Calculated properties

YNbRh₂Bi₂ (Pmn2₁) | r²SCAN | Fröhlich coupling constant α for electrons 0.310 | polaron binding energy E_pol (electron) 7.8 meV | electron polaron mass 0.89 m_e | αh 0.265 | binding energy of the hole polaron 6.6 meV | polaron effective mass mp* (holes) 0.55 m_e
wadeite-type K₂Si₄O₉ | r²SCAN | Fröhlich coupling constant α for electrons 2.45 | polaron binding energy E_pol (electron) 176 meV | electron polaron mass 0.76 m_e | αh 6.13 | average LO phonon energy 69 meV